[r2SCAN meta-GGA] Pt5InGa [P4/mmm]: DOS at the Fermi level = 0.63 per eV per atom
[r2SCAN meta-GGA] Hf2FeNiIr2Al2 [P-4m2]: G = 72.2 GPa, modulus of elasticity in tension = 193 GPa, Poisson's ratio σ = 0.33, ρ_calc = 12.8 g/cm^3, bulk modulus B = 192 GPa, universal elastic anisotropy index = 1.1
[r2SCAN meta-GGA] NiFeCr4S8 [F-43m]: colour parameter L* = 62, a* = 3, b* value = 0.00, metric chroma C*ab = 3
[r2SCAN meta-GGA] ScNb3Sn2C2 [P3m1]: mean Bader atomic volume of scandium = 10.6 Å3, mean Bader atomic volume of niobium = 14.0 Å3, mean Bader atomic volume of tin = 25.8 Å3, mean Bader atomic volume of carbon = 12.9 Å3
[r2SCAN meta-GGA] Fe2IrSi [Immm]: average Bader charge of Fe = 0.33 e, average Bader charge of Ir = -1.33 e, average Bader charge of Si = 0.66 e
[r2SCAN + SOC] Rb2CuPS4 [Fddd]: spin-orbit-induced spin splitting in the valence band = 0.00 meV, k-linear spin-splitting coefficient of the valence band = 0.00 eV Å, energy separation of the spin-split conduction bands = 0.00 meV, linear spin-splitting coefficient of the conduction band = 0.00 eV Å
[r2SCAN meta-GGA] EuNi2Si2N [I4/mmm]: volume per atom = 14.0 Å³ per atom
[r2SCAN+rVV10] C10H8Cl2CoN2 [P-1]: average Bader charge of N = -1.33 e, average Bader charge of H = 0.10 e, average Bader charge of Co = 1.24 e, average Bader charge of C = 0.20 e, average Bader charge of Cl = -0.68 e